ScIn2AlN4, (010)-oriented slab, about 8 Å thick, orientation given in the ordered crystal's axes, with antimony in place of the outermost nitrogen; HSEsol; calculated Eg (direct): 1.621 eV